free sheet of graphene, one impact of a neutral 25 eV Ne atom, incident along the normal, aimed at a point 0.1 Å from the highest C atom, on a line that passes 0.10 Å from C at the top and 1.36 Å from C at the top, slab at 0 K
functional: r2SCAN molecular dynamics
remark: not checked against measurements; one trajectory, not a mean
kinetic energy of the scattered Ne: 1.78 eV
E_out/Ein for reflected Ne: 7.1 %
exit angle of the scattered Ne from the surface normal: 5 °
deflection angle of the reflected Ne from its incoming direction: 175 °

amorphous Ga2O3 (a-Ga2O3), O atom (bonded to 3 Ga; 3.70 Å from the defect) at an O vacancy (charge 0; the missing O was bonded to 3 Ga; nearest metals Ga at 1.4 Å, Ga at 1.8 Å, Ga at 2.2 Å, Ga at 2.8 Å and Ga at 3.0 Å)
functional: r²SCAN
remark: such values missed their lab check; a learned potential made the glass; the sign means little, as η is near 1
¹⁷O quadrupole coupling constant (C_Q): -4.47 MHz
ηQ: 0.93

hydroxylated (0001) slab of hexagonal La2O3 bearing 10.0 OH per square nanometer of surface, reaction O-Ti(NMe2)3* + H2O → O-Ti(NMe2)2(OH)* + HNMe2 (co-reactant's ligand exchange; following O-H* + Ti(NMe2)4 → O-Ti(NMe2)3* + HNMe2; the grafted Ti is bonded to one O and one OH of the surface), 1.20 nm² slab cell
functional: transition-state theory on ωB97M-V//r2SCAN+rVV10
remark: r2SCAN+rVV10 missed its lab check on barriers; the barrier may be largely the molecule's release from another site
log10 k (s⁻¹) for barrier crossing from the adsorbed state, 100 °C: 10.7
log10 k (s⁻¹) for barrier crossing from the adsorbed state, 200 °C: 11.2
log10 k (s⁻¹) for barrier crossing from the adsorbed state, 300 °C: 11.6
log10 k (s⁻¹) for barrier crossing from the adsorbed state, 400 °C: 11.8

amorphous In2O3 (a-In2O3), O atom (bonded to 4 In; 2.59 Å from the defect) at an O vacancy holding one H (charge +1; as H on metal; the missing O was bonded to 4 In; nearest metals In at 2.3 Å, In at 2.4 Å, In at 2.5 Å, In at 2.5 Å and In at 3.0 Å)
functional: r²SCAN
remark: such values missed their lab check; a learned potential made the glass
¹⁷O quadrupole coupling constant (C_Q): -3.18 MHz
ηQ: 0.32

fluorine diffusion along the (001) Σ5 twist boundary in fcc Rh
functional: RPBE
remark: the same calculation in r2SCAN missed its lab check
segregation energy referenced to the solute's lowest-energy site in bulk Rh (negative values favor segregation): -1.25 eV

bare α-Al2O3 (0001) substrate, Cl atom (bonded to Ga, and to Al of the surface; one of 3 alike) of intact adsorbed GaCl3, adsorbate coverage of 0.73 per nm²
functional: PBEsol ΔSCF on r2SCAN+rVV10 geometries
remark: its lab check passed, but had no case like this
Cl 2p3/2 binding energy (referenced to the vacuum level of the adsorbate-free surface, calibrated to one measured line): 205.00 eV

amorphous gallium zinc oxide with an atomic Ga:Zn ratio of 1:1, Ga atom (neighbours O at 1.81, 1.88, 1.89, 2.04 and 2.08 Å; nearest metal Ga at 2.87 Å; 4.92 Å from the defect) at an O vacancy holding one H (charge 0; as H on metal; the missing O was bonded to 2 Ga and 1 Zn; nearest metals Ga at 1.7 Å, Ga at 1.9 Å, Zn at 2.3 Å, Zn at 3.0 Å and Zn at 3.3 Å)
functional: r²SCAN
remark: a learned potential made the glass; it may ionize in a larger cell; this form is never the stable one in HSE06
s contribution to the local spin moment in the PAW sphere: 0.009 electrons
p-electron spin moment of the atom within its PAW sphere: 0.006 electrons
local d spin magnetization in the PAW sphere: 0.001 electrons

gas-phase dissociation GeMe3(NiPr2) → GeMe2(NiPr2) + CH3
functional: PBE0-D3(BJ)//ωB97X-D3(BJ)
remark: not checked against measurements
bond dissociation energy at 0 K: 3.15 eV

the reaction Si2H6* → SiH3SiH2* + H* on Si-terminated MnP-type RhSi(011) (axes b < a < c) precovered with 4.4 CH2CHCH2 per nm², 1.58 nm² cell
functional: RPBE//rev-vdW-DF2
remark: the layer rearranges into a higher form than its reference, and a lower one may exist; the barrier may be too high, as the path starts above the reactants' lowest state; the saddle is mainly another motion than the bond's breaking
activation energy of the reverse reaction from the separately adsorbed products: 2.31 eV

amorphous indium zinc oxide with an atomic In:Zn ratio of 2:1, O atom (bonded to 4 In; 3.95 Å from the defect) at an O vacancy holding one H (charge -1; as H on metal; the missing O was bonded to 2 In and 2 Zn; nearest metals Zn at 2.1 Å, Zn at 2.2 Å, In at 2.5 Å, In at 2.5 Å and In at 3.2 Å)
functional: r²SCAN
remark: such values missed their lab check; a learned potential made the glass; the structure isn't a minimum in HSE06; it may ionize in a larger cell; metals trap two of the electrons, and in HSE06 such forms are almost never as stable as charge +1; includes a lasting rearrangement of the glass
¹⁷O quadrupole coupling constant (C_Q): 3.82 MHz
ηQ: 0.52

Ru solute at the Σ5 (310)[001] STGB in bcc W, replacing W, 3.15 solute atoms per nm²
functional: LAK + Landauer transport
remark: the same calculation in r2SCAN missed its lab check on pure metals' clean boundaries; may not be converged
ΔRA relative to the clean boundary: 0.1 fΩ m²
RA product: 1.38 fΩ m²
mean electron reflection probability: 51.4 %
Landauer G/A: 0.3723 ×10¹⁵ S/m²

solid Hf2(acac)2(OiPr)6, molecular crystal (hypothetical), prototype: Zr analogue, space group: P-1, f.u. per primitive cell: 1
functional: rev-vdW-DF2
mass density: 1.708 g/cm³
frequency of the lowest optical mode at the Γ point: 25 cm^-1

hydroxylated (-111) face of monoclinic-phase ZrO2 bearing 4.5 bridging OH groups per square nanometer, O atom (bonded to C and Al, and to Zr of the surface) of intact adsorbed AlMe2(OiPr), adsorbate coverage of 0.75 per nm²
functional: r2SCAN ΔSCF on r2SCAN+rVV10 geometries
remark: its lab check passed, but had no case like this; a bond of the surface opens
O 1s binding energy (referenced to the vacuum level of the adsorbate-free surface, calibrated to one measured line): 536.17 eV
EB(O 1s) − EB(substrate O 1s): 1.51 eV
O 1s initial-state shift vs. the substrate line: 0.59 eV
final-state (screening) contribution to the O 1s binding energy shift from the substrate line: 0.92 eV

gaseous W(CO)(PH3), name: carbonyl(phosphine)tungsten
functional: G0W0@ωB97X-D3(BJ)//ωB97X-D3(BJ)
remark: not checked against measurements
IE of occupied level 19, numbered from the top with degenerate levels merged: 31.7 eV

wurtzite-structure AlN containing 25 at.% strontium and 25 at.% germanium relative to total cations, unstressed, disorder represented by a single Al24Sr12Ge12N48 quasirandom cell
functional: r2SCAN+rVV10
mean Z*⊥(Al), perpendicular to c: 2.64 e
average Born effective charge of Al, ∥ c: 2.75 e
mean Z*⊥(Sr), perpendicular to c: 2.31 e
average Born effective charge of Sr, ∥ c: 2.37 e
mean Z*⊥(Ge), perpendicular to c: 3.13 e
average Born effective charge of Ge, ∥ c: 3.08 e

near-interface V_Ge in a SiO2/Si0.5Ge0.5(001) stack (Si0.5Ge0.5 strained to the Si lattice), interface 1, 6.4 Å on the Si0.5Ge0.5 side, 2 Ge + 2 Si coordination at the site, EF = EV of Si0.5Ge0.5, vs. Ge
functional: r²SCAN
remark: one site in one model; a nearby site is lower; a lower state of another sort isn't counted; not checked against measurements
E_form(q = +1): 3.73 eV
E_form(q = 0): 3.28 eV
E_form(q = -1): 3.25 eV
E_form(q = -2): 3.57 eV

HF-mediated Ge–O bond scission in the GeO2 model cluster Ge(OH)3-OGe(OH)3 in water, microsolvated by 6 extra waters, 1 mol/L etchant, associative route
functional: ωB97M-V/C-PCM//B3LYP-D4
remark: this method missed its lab check
Gibbs energy change ΔG for forming the prereaction complex from the separated reactants at 25 °C: 22.5 kJ/mol
relative Gibbs energy of TS1 (Ge-F formation, 25 °C, separated reactants taken as zero): 21.3 kJ/mol
relative Gibbs energy of intermediate 1 (adduct, 25 °C, separated reactants = 0): 7.4 kJ/mol
ΔG‡(TS2, H transfer) measured from the separated reactants at 25 °C: 12.2 kJ/mol
relative Gibbs energy of the adduct INT2 (25 °C, separated reactants as zero): 8.4 kJ/mol
Gibbs free energy of TS3 (Ge-O bond cleavage) relative to the separated reactants at 25 °C: 11.9 kJ/mol

bare Si0.5Ge0.5(100), with buckled dimers (p(2×2)), surface Ge atom (bonded to 2 Si and Ge, and to Ti of the adsorbate; 0.3 Å below the adsorbate-free surface's top heavy atom; one of 2 alike) beside reacted TiCl4 (split into Cl3Ti (on Ge and Si) and Cl (on Si)), coverage 0.82 per nm²
functional: r2SCAN ΔSCF on r2SCAN+rVV10 geometries
remark: its lab check passed, but had no case like this; one random arrangement of the alloy; a 3p hole stands in for the 3d one; other products may be lower
Ge 3d5/2 binding energy (referenced to the vacuum level of the adsorbate-free surface, calibrated to one measured line): 33.69 eV
EB(Ge 3d5/2) − EB(substrate Ge 3d5/2): -0.23 eV
Ge 3d5/2 initial-state shift vs. the substrate line: -0.12 eV
final-state (screening) contribution to the Ge 3d5/2 binding energy shift from the substrate line: -0.11 eV

single Cr adatom on the Ag(111) surface
functional: r2SCAN+rVV10
closest Ag separation at the diffusion saddle point (lowest-barrier hop): 2.66 angstrom
height above the topmost atom of the clean surface at the saddle point of the lowest-barrier hop: 2.10 angstrom
atoms-in-molecules (AIM) charge at the saddle point of the minimum-barrier hop: 0.47 e
absolute value of the Hirshfeld-projected spin moment on the adatom, easiest-hop TS: 4.81 μB

TaAl3 (I4/mmm), D022 structure, under a constant hydrostatic tension of 2 GPa, in shear on (001) along [010], other stresses relaxed, stress and strain counted from the hydrostatic state
functional: GGA-PBEsol
true shear stress τ at γ = 1.4%: 1.47 GPa
true shear stress τ at γ = 3.5%: 3.62 GPa
true shear stress τ at γ = 7%: 7.02 GPa
true shear stress τ at γ = 10.5%: 10.0 GPa
true shear stress τ at γ = 14%: 12.5 GPa
true shear stress τ at γ = 17.5%: 14.3 GPa

indium monophosphide, N_i defect, neutral charge state with 1 unpaired electron
functional: r²SCAN
dNN(N–P): 1.62 angstrom
nitrogen–indium distance for the 2 closest indium neighbors: 2.17 angstrom

dissociation of aqueous [Zr(C6H5O7)(OH)(H2O)4] into [Zr(C6H5O7)(OH)2(H2O)2]⁻, H⁺ and H2O, ligand, in any protonation state: citrate
functional: PBE0-D3(BJ)/SMD//B3LYP-D4 with 12 explicit outer waters
remark: the same calculation in ωB97M-V/SMD missed its lab check; the method's mean absolute error on like measurements is 2.2 log units
−log Ka at 25 °C: -0.6

gaseous Zr(NHtBu)(OMe)3⁻, doublet, anion of: (tert-butylamido)trimethoxozirconium
functional: ωB97X-D3(BJ)
remark: the ion is at best metastable
Zr Hirshfeld charge: 0.46 e
net Hirshfeld charge of the tert-butylamide ligand: -0.35 e
lowest Hirshfeld group charge among the methoxy ligands: -0.39 e
most positive Hirshfeld fragment charge of a methoxo (OCH₃) ligand: -0.36 e
Hirshfeld spin on Zr: 0.78
Hirshfeld group spin population of the tBuNH fragment: 0.04

MoSi2 (I4/mmm), Ir on Si's site, rich limits set by the pure elements or spontaneous vacancies, ignoring other compounds
functional: PBEsol on r2SCAN geometries
remark: not checked against measurements; may not be converged with the cell's size
solution energy of Ir under Mo-rich conditions, relative to bulk Ir: 2.29 eV
solution energy of Ir under Si-rich conditions, relative to bulk Ir: 3.20 eV